First-principles data

## amorphous InGaZnO4, Zn atom (bonded to 5 O and 1 H; to 6 O without the defect; 2.02 Å from the defect) at an O vacancy holding one H (charge -1; as H on metal; the missing O was bonded to 1 In, 2 Ga and 1 Zn; nearest metals Ga at 2.0 Å, Zn at 2.0 Å, Ga at 2.2 Å, In at 2.4 Å and Zn at 3.3 Å)
DFT (r2SCAN) results
remark: not checked against measurements; a learned potential made the glass; it may ionize in a larger cell; metals trap two of the electrons, and in HSE06 such forms are almost never as stable as charge +1; without the cell's charged background, about 0.2 eV higher per unit of positive charge; with the core hole its sign may differ
Zn 1s binding energy shift in the initial-state approximation, relative to the Zn mean in the pristine film: -0.20 eV
Zn 1s BE shift (initial state only, same atom, defective minus pristine): 0.36 eV

## gas-phase reaction InCl2(NHEt) → InCl2(NH2) + C2H4
transition-state theory on CCSD(T)//ωB97M-V results
remark: not checked against measurements
log10 of the high-pressure-limit rate constant in s⁻¹ at 200 °C: -16.6
log10 of the high-pressure-limit rate constant in s⁻¹ at 300 °C: -11.4
log10 of the high-pressure-limit rate constant in s⁻¹ at 400 °C: -7.7

## BF3 on the 0.5 ML threefold-O (2×1) precovered W(110) surface, undissociated, 0.88 molecules/nm²
r2SCAN+rVV10 results
surface deformation energy: 0.28 eV
adsorbate preparation energy: 1.60 eV
interaction energy of the deformed adsorbate and surface: -2.62 eV
change in nonlocal dispersion energy on adsorption: -0.27 eV
change in zero-point vibrational energy on adsorption: 0.02 eV
top harmonic vibrational wavenumber of the adsorbate: 1325 cm^-1

## interstitial H near SiO2 on Si-strained Si0.75Ge0.25(001), 6.8 Å inside Si0.75Ge0.25 from interface 2, neighbours 1 Ge + 1 Si (charge +1) and 1 Si (charge -1)
DFT (r2SCAN) results
remark: one site in one model; shallow levels aren't counted; its depth differs with its charge
equilibrium charge state with EF = E_VBM of Si0.75Ge0.25: 1 e
q (EF at Si0.75Ge0.25 CBM): -1 e

## amorphous Ga-Zn oxide (Ga:Zn = 1:5), O atom (bonded to 4 Zn; 3.21 Å from the defect) at an O vacancy holding one H (charge -1; as H on metal; the missing O was bonded to 4 Zn; nearest metals Zn at 1.8 Å, Zn at 1.8 Å, Zn at 2.2 Å, Zn at 2.7 Å and Zn at 3.3 Å)
HSE06 on r2SCAN geometries results
remark: such values missed their lab check; a learned potential made the glass; metals trap two of the electrons, and in HSE06 such forms are almost never as stable as charge +1
C_Q(¹⁷O): -2.02 MHz

## AlMe adsorbed on hydroxylated α-Al2O3(0001), with 15.3 bridging OH per nm², coverage 0.73 per nm², intact
r2SCAN+rVV10 results
remark: at best metastable, as a reacted form is lower in r2SCAN+rVV10; a bond of the surface opens
surface deformation energy: 1.20 eV
adsorbate preparation energy: 0.03 eV
interaction energy of the deformed adsorbate and surface: -2.30 eV
change in nonlocal dispersion energy on adsorption: -0.25 eV
change in zero-point vibrational energy on adsorption: 0.08 eV
top harmonic vibrational wavenumber of the adsorbate: 3058 cm^-1

## amorphous 3:2:1 indium-gallium-zinc oxide, In atom (with a share of the trapped electrons; neighbours O at 2.10, 2.25, 2.27 and 2.29 Å; nearest metal Ga at 2.88 Å; 1.88 Å from the defect) at an O vacancy (charge 0; the missing O was bonded to 2 In and 2 Ga; nearest metals In at 1.9 Å, Ga at 2.2 Å, In at 2.3 Å, Ga at 2.4 Å and In at 2.9 Å)
DFT (r2SCAN) results
remark: a learned potential made the glass
number of s electrons gained within the atom's sphere on introducing the defect: 0.20

## surface reaction HCN_ads → CH_ads + N_ads on CoAl(110), Al/Co termination
optB88-vdW//rev-vdW-DF2 results
remark: not checked against measurements
energy of reaction with all species adsorbed separately: 0.02 eV

## Cl substituting for Mo at the coincidence interface of tetragonal MoSi2(110) with bcc Ta(110), Γ = 1/1.06 atoms/nm², 3:7 interface supercell, twisted by 24.7°, Ta lattice strained 1.4% and -3.1%
DFT (r2SCAN) results
remark: this method missed its lab check; an idealized interface, with no sites tried inside the Ta; a lower, rearranged form isn't counted; the conductor would break within itself first
ΔW_sep per solute atom (Rice-Wang), solute on the Ta fracture surface, negative for embrittlement: -5.53 eV
solute-induced change in work of separation, with the solute on the Ta side after fracture: -0.83 J/m²

## the aqueous cleavage of the Ga-P bond of GaCl2(H2O)-PH2 (a cluster model of GaP) by OH⁻, 3 further explicit waters, etchant at 1 mol/L, hydrolysis
r2SCAN-D4/SMD//B3LYP-D4 results
remark: this method missed its lab check; the metal has fewer neighbors than in many solids, so may react far more easily than its film; the metal may hold too few waters; ωB97M-V's barriers on metals are below measured ones
Gibbs free energy barrier at 25 °C (largest rise from the reactants or any preceding minimum): 103.0 kJ mol⁻¹
base-10 logarithm of the per-bond Eyring rate in s⁻¹ at 25 °C and an etchant concentration of 1 mol L⁻¹: -5.2

## free pair of neutral krypton and strontium atoms, different orbitals for different spins, lowest state found
scalar-relativistic r2SCAN results
number of unpaired electrons (nα − nβ) at r = 0.3 Å: 2
number of unpaired electrons (nα − nβ) at r = 0.35 Å: 2
number of unpaired electrons (nα − nβ) at r = 0.4 Å: 2
number of unpaired electrons (nα − nβ) at r = 0.45 Å: 2
number of unpaired electrons (nα − nβ) at r = 0.5 Å: 0.00
number of unpaired electrons (nα − nβ) at r = 0.6 Å: 0.00

## free pair of neutral nickel and antimony atoms, different orbitals for different spins, lowest state found
scalar-relativistic r2SCAN results
number of unpaired electrons (nα − nβ) at r = 0.7 Å: 1
number of unpaired electrons (nα − nβ) at r = 0.8 Å: 1
number of unpaired electrons (nα − nβ) at r = 0.9 Å: 1
number of unpaired electrons (nα − nβ) at r = 1 Å: 1
number of unpaired electrons (nα − nβ) at r = 1.1 Å: 1
number of unpaired electrons (nα − nβ) at r = 1.2 Å: 3

## amorphous HfO2 surface at a coverage of 6.7 OH per nm², C atom (bonded to 2 H and 2 C; one of 2 alike) of intact adsorbed trimethyl(pyrrolidino)silane, adsorption density 0.84 nm⁻²
PBEsol ΔSCF on r2SCAN+rVV10 geometries results
remark: not checked against measurements; one small patch, and a learned potential made the glass
core-level C 1s binding-energy shift (relative to C bonded to 2 H and 2 C in gaseous SiMe3(NC4H8)): -0.96 eV

## SiH2I2 on bare C-type (bixbyite) Y2O3(111), undissociated, 0.52 molecules/nm²
r2SCAN+rVV10 results
remark: at best metastable, as a reacted form is lower in r2SCAN+rVV10
surface deformation energy: 0.02 eV
adsorbate preparation energy: 0.01 eV
interaction energy of the deformed adsorbate and surface: -0.73 eV
change in nonlocal dispersion energy on adsorption: -0.35 eV
change in zero-point vibrational energy on adsorption: 0.01 eV
top harmonic vibrational wavenumber of the adsorbate: 2230 cm^-1

## Si0.5Ge0.5(100)(2×1) with one H at each end of every dimer, after taking up 0.8 × 10¹⁴ HCl/cm², recoil ejection of GeH2 from the surface, kick along the outward normal to the group GeH2 as a whole, which has 1 Ge-Si and 1 Ge-Ge bonds to the surface and whose Ge lies 1.76 Å below the highest atom, 1.22 nm² cell at 0 K
r2SCAN+rVV10 on r2SCAN geometries results
remark: not checked against measurements
E_removal (neutral GeH2 to infinite separation, unrelaxed): 4.55 eV

## YAu2 [I4/mmm], r2SCAN structure
DFT (r2SCAN) results
areal ballistic conductance for transport normal to the (001) plane: 0.491 ×10¹⁵ S/m²
areal ballistic conductance for transport normal to the (100) plane: 0.437 ×10¹⁵ S/m²
areal ballistic conductance for transport normal to the (110) plane: 0.450 ×10¹⁵ S/m²
areal ballistic conductance for transport normal to the (101) plane: 0.457 ×10¹⁵ S/m²
areal ballistic conductance for transport normal to the (111) plane: 0.458 ×10¹⁵ S/m²